Computed values

formula, space group, system, functional, remark, result
orthorhombic BaSrHf2O6, Cmmm, "neutral Hf-site vacancy (V_Hf), periodic cell with 30 atoms", GGA-PBE, -, net spin moment of the cell 4 μB; largest spin moment on one atom 0.517 μB
chalcopyrite-type ZnSnSb2(110) surface, -, 9.0 Å slab, GGA-PBE, -, surface energy 0.44 J/m²
orthorhombic Li4AlTaO6, Amm2, -, DFT-LDA, doubtful: it includes the strain energy of another functional's geometry, formation energy -2.80 eV per atom
zinc-blende AlAs, F-43m, "Te substituting for As, 1 in 16", PET-OMat-S (machine-learned potential), -, substitution energy 0.53 eV
InLiO, P4/mmm, "(110) surface, 4.1 Å film", DFT-LDA, -, mean distance to the nearest neighbour 2.089 Å; distance between the film's outermost nuclei 2.333 Å; shortest distance between two atoms 2.031 Å
monoclinic Bi3Sb3Se4Te5, Cm, -, MACE-MPA-0+D3(BJ) (machine-learned potential), -, bulk modulus 33 GPa
InAs, -, "thin film exposing the (110) face, ca. 13 Å thick", GGA-PBEsol, -, lattice constant a 4.298 Å; lattice constant b 6.078 Å; mean distance to the nearest neighbour 2.621 Å; height between the outermost atoms 11.33 Å
ScBi2AlO6, R3, -, r2SCAN meta-GGA, -, shear modulus (Hill average) 54.73 GPa; Young's modulus (Hill average) 140.5 GPa; elastic constant C11 235.9 GPa; elastic constant C12 111.0 GPa